Calculated properties

r2SCAN with HSE06 band edges predicts that an aluminum-for-zirconium substitution (Al_{Zr}) in CaO12S3Zr in R3c, no. 161 has a unpaired electrons (charge +1) of 2, a unpaired electrons (charge 0) of 1 and a unpaired electrons (charge -1) of 0.00.